Calculated properties

α-cristobalite SiO2(101) surface with 4.9 single silanol groups per nm², C atom (in CHCl3MoO2; bonded to H and 2 O) of the adsorbed product of the step O-MoCl4* + HCOOH → O-MoCl3(O2CH)* + HCl (earlier: MoCl5 binds at O-H and loses Cl as HCl), coverage 0.61 per nm² | HSE06 ΔSCF on r2SCAN+rVV10 geometries (remark: its lab check passed, but had no case like this; the product may have lower forms; less sure, as electrons probably drifted into a level that the hole pulls down) | C 1s binding energy (referenced to the vacuum level of the adsorbate-free surface, calibrated to one measured line): 295.31 eV
bare, unpassivated (-111) surface of the monoclinic polymorph of HfO2, C atom (in C5HF6O2; bonded to H and 2 C) of reacted hexafluoroacetylacetone (enol) (split into C5HF6O2 (on Hf) and H (on O)), coverage 0.76 per nm² | PBEsol ΔSCF on r2SCAN+rVV10 geometries (remark: its lab check passed, but had no case like this; other products may be lower) | C 1s binding energy (referenced to the vacuum level of the adsorbate-free surface, calibrated to one measured line): 290.34 eV